Simulation summary

Task: estimate the DFT (r2SCAN) result for Pb3Ge3S2Se2Te2 (Cm).
Answer: hole effective mass (harmonic mean over directions) 0.312 mₑ

Q: What does DFT (r2SCAN) give for Ba2SnOS3 (Immm) (remark: doubtful)?
A: The hole effective mass (harmonic mean over directions) is 0.748 mₑ.

Q: What does TASK give for InGaSe2 (R3m)?
A: The hole effective mass (harmonic mean over directions) is 0.427 mₑ.

Task: estimate the DFT-PBEsol result for Al4BSb5 (Imm2).
Answer: hole effective mass (harmonic mean over directions) 0.148 mₑ, arithmetic mean of the Voigt and Reuss shear moduli 33.33 GPa, isotropic Young's modulus in the Voigt–Reuss–Hill (VRH) scheme 84.20 GPa, Poisson's ratio νH in the Hill approximation 0.263 and Vickers hardness (empirical model) 5.033 GPa

Q: What does DFT (r2SCAN) give for RbScC2S6 (R-3) (remark: doubtful)?
A: The hole effective mass (harmonic mean over directions) is 1.249 mₑ.

Q: What does DFT-PBEsol give for ScGaAl2N4 (P3m1)?
A: The hole effective mass (harmonic mean over directions) is 0.840 mₑ, the arithmetic mean of the Voigt and Reuss shear moduli is 79.05 GPa, the isotropic Young's modulus in the Voigt–Reuss–Hill (VRH) scheme is 206.8 GPa, the second-order elastic constant C11 is 310.1 GPa and the second-order elastic constant C12 is 120.5 GPa.

Q: What does LMBJ give for LiZrRhGe (F-43m)?
A: The hole effective mass (harmonic mean over directions) is 0.991 mₑ.

Q: What does DFT-PBEsol give for HfGeO4 (Cmmm)?
A: The hole effective mass (harmonic mean over directions) is 1.647 mₑ, the arithmetic mean of the Voigt and Reuss shear moduli is 114.2 GPa, the isotropic Young's modulus in the Voigt–Reuss–Hill (VRH) scheme is 293.3 GPa, the Poisson's ratio νH in the Hill approximation is 0.284 and the longitudinal wave velocity of the polycrystalline aggregate is 6.904 km/s.

Q: What does DFT-PBEsol give for Ba3P2O2Se6 (P-3m1) (remark: doubtful)?
A: The hole effective mass (harmonic mean over directions) is 0.561 mₑ.

Task: estimate the DFT-PBEsol result for PbHgSe2 (P3m1) (remark: doubtful: the gap is so narrow that the bands may be inverted).
Answer: hole effective mass (harmonic mean over directions) 0.588 mₑ

Q: What does DFT-PBEsol give for HgZn4S3Te2 (Imm2) (remark: doubtful: the gap is so narrow that the bands may be inverted)?
A: The hole effective mass (harmonic mean over directions) is 0.464 mₑ.

Q: What does DFT (r2SCAN) give for KLiMg2As2 (P4mm)?
A: The hole effective mass (harmonic mean over directions) is 0.697 mₑ.

Task: estimate the DFT (LDA) result for CsKLi4AsP (Pmm2) (remark: doubtful).
Answer: hole effective mass (harmonic mean over directions) 0.449 mₑ

Q: What does r²SCAN+D3(BJ)-ATM give for LiAg3TiSe2S2 (Cmm2)?
A: The hole effective mass (harmonic mean over directions) is 0.623 mₑ and the maximum zone-centre vibrational frequency of the computational cell is 356.8 cm^-1.

Q: What does DFT-PBEsol give for InAl3Ga3P4Sb3 (Cm) (remark: doubtful: the gap is so narrow that the bands may be inverted)?
A: The hole effective mass (harmonic mean over directions) is 0.299 mₑ.

Task: estimate the rMS-RPBEl result for In2BP3 (Imm2).
Answer: hole effective mass (harmonic mean over directions) 0.193 mₑ